First-principles data

At the optB88-vdW on rev-vdW-DF2 geometries level, an ordered monolayer of the silanetriol C8H20O3Si (O-H* + R-Si(OH)3 → O-Si(OH)2R* + H2O, R = octyl) on hydroxylated rutile SnO2(110), with 4.7 terminal OH and 4.7 bridging OH per nm² (3.11 molecules per nm², 2 per cell) (remark: this kind of calculation missed its lab check; sensitive to the slab's thickness; such changes were mostly too negative; the silanes aren't cross-linked) shows a change in work function on coating (the step in the vacuum level, with no band bending) of 0.22 eV.

According to HSE06, B on N's site in BN [F-43m] (charge -1, spin 1/2, about C3v symmetry, nucleus: N with 4 B at 1.54 to 1.59 Å, 2.51 Å from the atom with the most spin, mean of 3 alike) has a principal ¹⁴N hyperfine value (smallest in size) of 7.46 MHz, a principal ¹⁴N hyperfine value (middle in size) of 7.50 MHz, a principal ¹⁴N hyperfine value (largest in size) of 13.9 MHz and a core-polarization part of the isotropic ¹⁴N hyperfine coupling of -1.85 MHz.

At the transition-state theory on r²SCAN+rVV10 with PBEsol's prefactor level, a single Mg atom adsorbed on Ti(0001) (remark: this method missed its lab check on barriers) shows a rate per path of hopping in the easiest direction (25 °C) of 3.4e+08 s⁻¹, a rate per path of hopping in the easiest direction (100 °C) of 1.6e+09 s⁻¹, a rate per path of hopping in the easiest direction (250 °C) of 9.7e+09 s⁻¹ and a rate per path of hopping in the easiest direction (400 °C) of 2.6e+10 s⁻¹.

At the r²SCAN+rVV10 level, a slab model of the antipolar orthorhombic Pbca Hf0.5Zr0.5O2 (100) surface (free-standing, 6 cation layers) (indices in the a, b, c = 10.0, 5.2, 5.1 Å setting, Hf/Zr alternating plane by plane, after adsorption of 2 HCl per side per 27 Å² cell) (remark: not checked against measurements; sensitive to the arrangement of H) shows a magnitude of the difference between its faces' vacuum levels of 0.00 eV.